Computed values

At the DFT-r2SCAN level, neutral Vac_Sc (site 2 of 3) in Sc₂Se₃ [R3̄, rhombohedral] (40-atom cell) shows a calculated largest energy gap near the Fermi level of 1.337 eV and a calculated energy gap between occupied and unoccupied states of 0.000 eV. In the lab, undoped Sc2Se3 (Fddd) shows a band gap of 2.13 eV.
According to DFT-PBEsol, a (101̄1)-cut slab of Ta₆Mo (about 8 Å thick ({653} on the underlying cubic axes), with V for the outermost Ta) has an average DOS within approximately ±0.2 eV of the Fermi level of 1.163 states/eV per atom, a DOS spin polarization near EF of -3.49 % and a largest local spin magnetic moment μ_spin of 1.089 Bohr magnetons.
According to DFT-HSE06, Li4CdN2 [C2/m] has a 50th-percentile optical transition energy of 4.709 eV.
At the DD-r²SCANH level, neutral Se_Te in Al₂TeSe₄ [I4/m, tetragonal] (28-atom cell) shows a calculated largest energy gap near the Fermi level of 2.206 eV and a calculated energy gap between occupied and unoccupied states of 2.206 eV.
According to MACE-MPA-0 (machine-learned potential), SrHOI [P6₃mc, hexagonal] has an E_f of -2.01 eV/atom.
According to MS-PBEl, the L12 TaIr₃(311) surface [Pm3̄m, cubic] (3.5 Å film) (remark: doubtful: it includes the strain energy of another functional's geometry) has an E_surf of 3.50 J m-2.
According to DFT-r2SCAN, In substituting for Si in LaPdGa2Si [C2] (1 in 5) has an average DOS within approximately ±0.4 eV of the Fermi level of 0.299 states/eV per atom.
According to DFT-HSE06, Ag_Pt (next to 4 Mg and 8 Pt) in MgPt₃ [Cmmm, orthorhombic] (4.17% Ag) has an average DOS within approximately ±0.4 eV of the Fermi level of 0.494 states/eV per atom.
At the DFT-PBEsol level, neutral Ru_Be (site 1 of 2) in Be₂Ru [P6₃/mmc, hexagonal] (36-atom cell) shows an average DOS within approximately ±0.4 eV of the Fermi level of 0.637 states/eV per atom.
According to DFT-r2SCAN, the CsBr₃(112̄0) surface [R3̄m, rhombohedral] (9.6 Å film) has an E_surf of 0.10 J m-2.
According to HSE03, the Sc₅PSe₄(100) surface [I4/m, tetragonal] (17.0 Å film) has a vacuum work function of 2.82 eV.
At the PBEsol+DMFT level, Bi_Mn in TlCuMnSe₂ [I4̄m2, tetragonal] (1 in 5) (remark: not the ground state) shows a largest screened d-shell local moment in the paramagnetic phase of 4.691 Bohr magnetons and a highest instantaneous on-site magnetic moment of the d electrons of 4.725 Bohr magnetons.
According to DFT-HSE06, the Y₂ScGa₆(101̄0) surface [P6/mmm, hexagonal] (12.7 Å film) has a calculated band-gap energy of 0.00 eV.
At the DFT-HSE06 level, the VNbO₄(001) surface [C2/m, monoclinic] (18.7 Å film) shows an EA of 3.15 eV.
According to PBEsol+D3, a neutral H interstitial in SrZnB2O5 [C2] (27-atom cell) has a calculated largest energy gap near the Fermi level of 2.742 eV and a calculated energy gap between occupied and unoccupied states of 0.000 eV.
At the BEEF-vdW level, the PtPd₈(001) surface [I4/mmm, tetragonal] (3.9 Å film) shows an average DOS within approximately ±0.2 eV of the Fermi level of 2.083 states/eV per atom.
At the DFT-PBEsol level, ZrNbMn2 [Fm-3m] shows a V/N of 14.6 Å3/atom.
At the mBEEF level, neutral Ga_Mg (12-fold site) in Mg₆CuGa₂ [P6̄2m, hexagonal] (27-atom cell, from the pure elements) (remark: doubtful: it includes the strain energy of another functional's geometry) shows a ΔEf of -0.16 eV.
According to DFT-HSE06, the YCoGe₂(001) surface [Cmcm, orthorhombic] (8.2 Å film) has a calculated band-gap energy of 0.00 eV.
At the DFT-r2SCAN level, Zr₂CuSi₄ [Cmcm, orthorhombic] shows a cell length a of 3.690 angstrom, a lattice parameter b of 33.04 angstrom, a c-axis lattice parameter of 3.675 angstrom, a ρ_calc of 5.312 g cm⁻³, a mean nearest-neighbor separation of 2.549 angstrom and a shortest interatomic contact of 2.379 angstrom.
According to HISS, the (010) surface of Ta2SnO6 [C2/m] (5.8 Å film) (remark: doubtful: it includes the strain energy of another functional's geometry) has an E_surf of 0.86 J m-2.
According to optB88-vdW, the BaAg₂Al(112̄0) surface [R3̄m, rhombohedral] (11.4 Å film) has an average DOS within approximately ±0.2 eV of the Fermi level of 0.768 states/eV per atom.
At the DFT (LDA) level, CoGe₂ [Fm3̄m, cubic] shows an average DOS within approximately ±0.4 eV of the Fermi level of 0.458 states/eV per atom.
At the DFT (LDA) level, the Sn₅As₄P(001) surface [I4/mmm, tetragonal] (14.2 Å film) shows a vacuum work function of 4.47 eV.